{"formula": "C", "case": "sheet, +2.4% uniaxial strain in its plane, at right angles to a shortest lattice vector", "xc": "DFT (PBE)", "minimum optical phonon frequency ω_min at the Γ point (imaginary modes negative) [cm^-1]": 870.7}
{"formula": "SnTiCd2O6", "sg": "R3", "case": "+0.8% biaxial strain in the (0001) plane", "xc": "PET-MAD-S 1.6 (machine-learned potential)", "strain energy [meV per atom]": 1.553, "mean biaxial stress (tension positive) [GPa]": 2.545}
{"formula": "Pt3PdSi4", "sg": "Pm", "case": "+1.2% shear strain between [001] and [100]", "xc": "DFT (PBEsol)", "calculated bandgap energy [eV]": 0.0}
{"formula": "NbO2", "sg": "I41/amd", "case": "-1% biaxial strain in the (110) plane", "xc": "r2SCAN meta-GGA", "density of states N(E) averaged over approximately EF ± 0.2 eV [states/eV per atom]": 0.233, "strain energy [meV per atom]": 2.295, "mean biaxial stress (tension positive) [GPa]": -2.829}